Calculated properties

Formula; Symmetry; Case; Theory; Remark; Result
zinc-blende SiGe; F-43m; vacancy of Si next to interstitial O, an ordered alloy, net spin 0 μB at charge 0 and 1 μB at charge -1; DFT-HSE06; "the same atoms are lower as another defect; from an extrapolated curve; such barriers missed their lab check, and real ones can be far lower"; Eb,n (classical, CC diagram, q = 0 before capture) 0.35 eV
initially bare Au(100), after adsorbing 17.8 Cl per nm²; -; removal of one surface atom as AuCl(g), 1.34 nm² cell; r2SCAN+rVV10; "not checked against measurements; a lower structure may exist; a rebuilt layer, which a real surface needn't reach; an upper bound"; lowest-energy removal cost among the sites examined, any ligands taken off the surface 2.25 eV
C2H4 adsorbed on Ir(100); -; -; optB88-vdW//rev-vdW-DF2; the same calculation in rev-vdW-DF2 missed its lab check on binding energies; "ΔG_ads (harmonic approximation, 200 °C, 10 Pa) -0.40 eV; ΔG_ads (harmonic approximation, 300 °C, 10 Pa) -0.15 eV; ΔG_ads (harmonic approximation, 400 °C, 10 Pa) 0.09 eV"
surface-hydroxylated m-ZrO₂(1̄11) (4.5 OH_br/nm²); -; C atom (bonded to 4 C) of intact adsorbed tBuCOOH, coverage 0.75 × 10¹⁴ cm⁻²; PBEsol ΔSCF on r2SCAN+rVV10 geometries; "not checked against measurements; at best metastable, as a reacted form is lower"; core-level C 1s binding-energy shift (relative to C bonded to 4 C in gaseous tBuCOOH) -0.75 eV